Calculated properties

C (Fd-3m), complex of substitutional O and substitutional Sn, Cs-symmetric defect, net charge +1; RPBE at r²SCAN's lattice; ⟨d(O–C)⟩ over 2 C neighbors of the defect O: 1.460 Å